Calculated properties

r2SCAN gives an In atom (bonded to 6 O at 2.14 to 2.26 Å) in non-crystalline In–Ga–Zn oxide with [In]:[Ga]:[Zn] = 2:1:3 (pristine structure from quench run 3) (remark: such values missed their lab check, which had only other elements; a learned potential made the glass) an indium-115 quadrupolar coupling C_Q of 152 MHz and an EFG asymmetry parameter η of 0.37.